{"compound": "zinc-blende Si₀.₅Ge₀.₅", "system": "silicon self-interstitial, an ordered alloy, charge +1, spin 1/2, about C1 symmetry, nucleus: Ge with 5 Si at 2.39 to 2.76 Å and 2 Ge at 2.49 to 2.77 Å, part of the defect, 2.39 Å from the atom with the most spin", "method": "hybrid DFT (HSE06)", "remark": "this charge is never the stable one; sensitive to the k-mesh; rough, as it's sensitive to the k-mesh; the isotropic part lacks core polarization", "⁷³Ge principal hyperfine coupling constant of smallest magnitude [MHz]": -7.67, "principal HFCC A(⁷³Ge), intermediate in magnitude [MHz]": 9.98, "⁷³Ge A-tensor eigenvalue of largest magnitude [MHz]": 11.9}